Simulation summary

When Al(CH3)F2* on Pt(111) is calculated with rev-vdW-DF2 (remark: a bond is so stretched that an adsorbate may be little more than its pieces), the shortest bond from adsorbate Al to surface Pt is 2.41 Å, the shortest bond from adsorbate C to surface Pt is 2.12 Å, the C-H bond length within the adsorbate is 1.10 Å and the Al-F bond length within the adsorbate is 1.67 Å.